the learned potential PET-MAD, at its own relaxed structure and not DFT's run on monoclinic NaAg₂Ca₃O₆ [C2] finished: volume in a learned potential, at its own relaxed structure = 13.40 Å³ per atom, formation energy in a learned potential, at its own relaxed structures = -1.875 eV per atom, energy above rivals in a learned potential, at its own relaxed structures = 54 meV per atom
the learned potential PET-MAD, at its own relaxed structure and not DFT's run on trigonal KThAu₂Ge₂ [P3̄m1] finished: volume in a learned potential, at its own relaxed structure = 25.55 Å³ per atom, formation energy in a learned potential, at its own relaxed structures = -0.616 eV per atom, energy above rivals in a learned potential, at its own relaxed structures = -18 meV per atom
the learned potential PET-MAD, at its own relaxed structure and not DFT's run on hexagonal Li₇BaPd [P6̄] finished: volume in a learned potential, at its own relaxed structure = 23.92 Å³ per atom, formation energy in a learned potential, at its own relaxed structures = -0.071 eV per atom, energy above rivals in a learned potential, at its own relaxed structures = 72 meV per atom
the learned potential PET-OMATPES, at its own relaxed structure and not DFT's run on Tl2NiBr6 [Fm-3m] finished: volume in a learned potential, at its own relaxed structure = 28.98 Å³ per atom, formation energy in a learned potential, at its own relaxed structures = -0.675 eV per atom, energy above rivals in a learned potential, at its own relaxed structures = 63 meV per atom
the learned potential PET-MAD, at its own relaxed structure and not DFT's run on tetragonal LiAlS₄ [I4̄2d] finished: volume in a learned potential, at its own relaxed structure = 20.68 Å³ per atom, formation energy in a learned potential, at its own relaxed structures = -0.780 eV per atom, energy above rivals in a learned potential, at its own relaxed structures = 201 meV per atom